First-principles data

Formula & Space group & Method & Remark & Result \\
\hline
AlPS4 & I-4, No. 82 & TASK & doubtful & hole mass (harmonic mean over directions) 1.106 m_e \\
Al2GaP2Sb & I-4m2, No. 119 & TASK & doubtful & hole mass (harmonic mean over directions) 0.275 m_e \\
Al2SrC2 & P-3m1, No. 164 & DFT (PBEsol) & - & hole mass (harmonic mean over directions) 0.446 m_e; shear modulus (Hill average) 105.3 GPa; Young's modulus (Hill average) 245.1 GPa; elastic constant C11 270.2 GPa; elastic constant C12 51.37 GPa \\
Mg3Zn3S4Se2 & P3m1 & TASK & - & hole mass (harmonic mean over directions) 0.524 m_e \\
SOBr2 & P2_1/m, No. 11 & rVV10 & doubtful & hole mass (harmonic mean over directions) 2.298 m_e \\
MgCsRbBr3Cl & Imm2, No. 44 & TASK & doubtful & hole mass (harmonic mean over directions) 2.955 m_e \\
CuYTe2 & R3m & DFT (LDA) & doubtful: the gap is so narrow that the bands may be inverted & hole mass (harmonic mean over directions) 0.307 m_e \\
ordered In0.5Ga0.5S0.5Te0.5 & P-3m1, No. 164 & r2SCAN+D3(BJ) & doubtful: the gap is so narrow that the bands may be inverted & hole mass (harmonic mean over directions) 0.226 m_e \\
LiLaCaS3 & C2/m, No. 12 & GAM & - & hole mass (harmonic mean over directions) 1.669 m_e \\
SnAg2SSe2 & Cmc2_1, No. 36 & HISS & doubtful & hole mass (harmonic mean over directions) 1.221 m_e \\
Cd3HgMg2S3Te3 & P31m, No. 157 & DFT (PBEsol) & doubtful: the gap is so narrow that the bands may be inverted & hole mass (harmonic mean over directions) 0.237 m_e \\
BiHgRbBr6 & P312, No. 149 & PBEsol+D3(BJ) & doubtful & hole mass (harmonic mean over directions) 3.071 m_e \\
BNbO4 & F-43m, No. 216 & SOGGA11 & doubtful & hole mass (harmonic mean over directions) 2.436 m_e \\
ordered Sc0.25Ga0.5Al0.25N & P-4m2, No. 115 & DFT (r2SCAN) & - & hole mass (harmonic mean over directions) 0.896 m_e \\
Sc2CS & I-42d, No. 122 & DFT (LDA) & - & hole mass (harmonic mean over directions) 0.382 m_e \\
Zn3HgSnS3Te2 & Cm, No. 8 & r2SCAN+rVV10 & - & hole mass (harmonic mean over directions) 0.384 m_e \\
Ba3MgO4 & Pmmm & DFT (r2SCAN) & doubtful & hole mass (harmonic mean over directions) 0.859 m_e \\
SnCaBa2Te4 & P2/m, No. 10 & rSCAN & doubtful & hole mass (harmonic mean over directions) 0.635 m_e \\
InYFr2I6 & Fm-3m, No. 225 & DFT (PBEsol) & - & hole mass (harmonic mean over directions) 0.435 m_e \\
ordered CaGe0.5Si0.5N2 & I-4, No. 82 & TASK & - & hole mass (harmonic mean over directions) 1.281 m_e \\
BaIn2Te2Se2 & C2 & DFT (r2SCAN) & doubtful & hole mass (harmonic mean over directions) 0.882 m_e \\
CsPN2 & Fd-3m, No. 227 & DFT (r2SCAN) & doubtful & hole mass (harmonic mean over directions) 0.703 m_e \\
Li2SiS3 & Cc, No. 9 & r2SCAN+D3(BJ) & doubtful & hole mass (harmonic mean over directions) 2.141 m_e \\
LiNb3O8 & Cm & r2SCAN+D3(BJ)-ATM & doubtful & hole mass (harmonic mean over directions) 4.189 m_e \\
In2AgLiSe4 & I-4, No. 82 & HSE12s & - & hole mass (harmonic mean over directions) 0.503 m_e; shear modulus (Hill average) 15.57 GPa; Young's modulus (Hill average) 41.33 GPa; elastic constant C11 51.63 GPa; elastic constant C12 32.05 GPa; elastic constant C13 34.75 GPa \\
Ca4Sr2TeSe5 & C2, No. 5 & MS0 & - & hole mass (harmonic mean over directions) 0.470 m_e; energy of mixing from SrCa2Te3 and SrCa2Se3 in the Immm structure 14.04 meV/atom \\
ZnAl6SiN8 & P-42m & DFT (r2SCAN) & doubtful & hole mass (harmonic mean over directions) 1.101 m_e \\
AgBC4P4 & P-43m, No. 215 & DFT (r2SCAN) & doubtful & hole mass (harmonic mean over directions) 2.233 m_e \\
PbGe2SeTe2 & P3m1, No. 156 & r2SCAN+rVV10 & - & hole mass (harmonic mean over directions) 0.218 m_e \\
AlKSe2 & I4/mcm, No. 140 & optB88-vdW & doubtful & hole mass (harmonic mean over directions) 0.789 m_e \\
ordered AlP0.5As0.25Sb0.25 & I-4, No. 82 & DFT (PBEsol) & - & hole mass (harmonic mean over directions) 0.275 m_e; shear modulus (Hill average) 39.12 GPa; Young's modulus (Hill average) 99.64 GPa; elastic constant C11 109.3 GPa; elastic constant C12 55.18 GPa; elastic constant C13 55.87 GPa \\
Na2HfF6 & P-62m & BLYP & doubtful & hole mass (harmonic mean over directions) 6.260 m_e \\